compound; space group; system; method; remark; result
MgHgS2 (magnesium mercury sulfide); R3m; biaxially strained by -2.4% in the (0001) plane; PBEsol; -; "strain energy per atom 8.494 meV per atom; avg. in-plane stress (+ = tension) -2.361 GPa"
α-Ti; P63/mmc; +1% biaxial strain in the (0001) plane; MEAM (force field); -; "strain energy per atom 2.021 meV per atom; avg. in-plane stress (+ = tension) 1.801 GPa"
Ge3Si5; P3m1; biaxially strained by -1.5% in the (0001) plane; PET-MAD-S 1.6 (machine-learned potential); -; "strain energy per atom 6.094 meV per atom; avg. in-plane stress (+ = tension) -3.157 GPa"
orthorhombic sodium hydroxide; -; ε_[100] = -0.5%, uniaxial; PBE; -; "strain energy per atom 0.061 meV per atom; longitudinal stress in uniaxial tension (+) or compression (−) -0.368 GPa"
InAu7O4 (indium gold oxide); C2/m; biaxially strained by +1% in the (100) plane; PBE; -; "strain energy per atom 0.226 meV per atom; avg. in-plane stress (+ = tension) 0.237 GPa"
Ni8GeSi7; Pm; ε_[100] = +4.5%, uniaxial; GFN1-xTB (tight binding); doubtful: it relaxed to a cell whose proportions differ from the given one's by over 8%; "strain energy per atom 5.118 meV per atom; longitudinal stress in uniaxial tension (+) or compression (−) 3.074 GPa"
Ca2ScVO6 (calcium scandium vanadium oxide); I4/m; biaxially strained by -1% in the (001) plane; PBE; -; "strain energy per atom 2.078 meV per atom; avg. in-plane stress (+ = tension) -2.731 GPa"
In2NAs; Pmn2_1; biaxially strained by +3.6% in the (001) plane; PW91; doubtful; strain energy per atom 21.23 meV per atom
Cu-In-Au-Sn compound CuIn4AuSn4; C2; biaxially strained by +0.75% in the (001) plane; PBEsol; doubtful; strain energy per atom 0.631 meV per atom
beta-cristobalite silicon dioxide; Fd-3m; +1% (111) biaxial strain, out-of-plane dimension fixed; Tersoff (force field); -; "strain energy per atom 2.966 meV per atom; avg. in-plane stress (+ = tension) 2.562 GPa"
TiTaSiGe; Pmm2; ε_[010] = -1%, uniaxial; PET-OMat-S (machine-learned potential); -; "strain energy per atom 0.369 meV per atom; longitudinal stress in uniaxial tension (+) or compression (−) -0.746 GPa"
Cs2GeCl3I3; R3m; +1.5% uniaxial strain along [0001]; PBEsol; -; "strain energy per atom 0.168 meV per atom; longitudinal stress in uniaxial tension (+) or compression (−) 0.231 GPa"